Computed values

According to RPA@r²SCAN on r²SCAN+rVV10 geometries, the noncentrosymmetric orthorhombic Pca2₁ polymorph of ZrO₂ ((001) film at -1% biaxial strain, uniform polarization reversal through the tetragonal structure) (remark: not checked against measurements) has a polarisation switching barrier of 47.4 meV per formula unit.
According to HSE06 on r²SCAN+rVV10 geometries, O-deficient orthorhombic Pca2_1 ZrO₂ with uncompensated vacancies on 3.12% of the O sites (stress-free, Zr32O62 cell, uniform polarization reversal through the tetragonal structure) (remark: not checked against measurements) has a polarisation switching barrier of 41.5 meV per formula unit.